With HSE, we obtain for the O–Ga complex (O_As–Ga_As) in zinc-blende GaAs (charge 0, spin 1/2, about C1 symmetry, nucleus: As with 4 Ga at 2.44 to 2.60 Å, 3.8 Å from the atom with the most spin) (remark: the isotropic part lacks core polarization; in a test radical the isotropic part was over 25% off the all-electron value) an isotropic ⁷⁵As hyperfine coupling a of 45.6 MHz and an axial ⁷⁵As hyperfine coupling b (A∥ = a + 2b) of 8.87 MHz.